Calculated properties

compound  symmetry  system  theory  remark  result
tetragonal RuCu$_{2}$O$_{5}$  I4mm, no. 107  -  vdW-DF2  -  density of states within about 0.2 eV of the Fermi level 0.307 states/eV per atom
triclinic Os$_{2}$Sb$_{2}$TeS  P$\bar{1}$, no. 2  -1.2% axial strain in the [010] direction  r2SCAN  -  volume 20.5 Å³ per atom
Mg4ZnSeTe4  Cm  +0.75% biaxial strain in the (001) plane  HSE06  -  longest distance from Zn to its first shell of neighbours 2.694 Å; strain normal to the (001) plane -0.813 %
hexagonal CaInSn  P6$_{3}$/mmc, no. 194  at p = 0.5 GPa  r2SCAN  doubtful  density of states within about 0.2 eV of the Fermi level 0.311 states/eV per atom
rhombohedral LuKO$_{2}$  R$\bar{3}$m, no. 166  -  r²SCAN+D3(BJ)  -  computed band gap 1.25 eV
Ta4Mn  I4/m  on the lattice of Ta4Mo  r2SCAN  -  density of states within about 0.2 eV of the Fermi level 0.864 states/eV per atom
rhombohedral Ag$_{2}$TeI$_{6}$  R$\bar{3}$, no. 148  -  TASK  doubtful  electron effective mass 3.05 electron masses
monoclinic Ba$_{6}$Sr$_{5}$CaMg$_{4}$  C2/m, no. 12  +2% biaxial strain parallel to (010)  PBEsol  -  density of states within about 0.4 eV of the Fermi level 1.314 states/eV per atom; mean in-plane stress, positive in tension 0.275 GPa
cubic calcium metasilicate perovskite  Pm$\bar{3}$m, no. 221  at p = 6 GPa  HSE06  -  electron effective mass 0.39 electron masses
rhombohedral RbZn$_{4}$P$_{3}$  R$\bar{3}$m, no. 166  -  MACE-MPA-0 (machine-learned potential)  -  elastic constant C44 18.27 GPa; Poisson's ratio (Hill average) 0.289; longitudinal speed of sound in a polycrystal 4.196 km/s; transverse speed of sound in a polycrystal 2.287 km/s; elastic Debye temperature 273.7 K
monoclinic Hg$_{3}$PI$_{3}$  Pm, no. 6  -  PBEsol  without LO-TO splitting  highest zone-center phonon 337 cm⁻¹
rhombohedral La$_{8}$P$_{3}$NS$_{3}$  R$\bar{3}$m, no. 166  -  PBEsol  -  density of states within about 0.4 eV of the Fermi level 0.602 states/eV per atom
hexagonal YAgPb  P6$_{3}$/mmc, no. 194  -  HSE12s+SOC  -  computed band gap 0.00 eV
monoclinic Ag$_{4}$SnSiS$_{6}$  Cm, no. 8  -  r2SCAN  -  density 4.687 g/cm³; mean distance to the nearest neighbour 2.329 Å; lattice constant a 7.118 Å; lattice constant b 11.88 Å; lattice constant c 7.147 Å; β of the conventional cell 115.4 °
tetragonal TaW$_{7}$  P4/mmm, no. 123  -1% biaxial strain parallel to (100)  PET-MAD-S 1.6 (machine-learned potential)  -  energy relative to the unstrained cell 4.239 meV/atom; mean in-plane stress, positive in tension -4.275 GPa
tetragonal WRh$_{2}$Al  P4/mmm, no. 123  -2% biaxial strain parallel to (100)  LDA  -  computed band gap 0.00 eV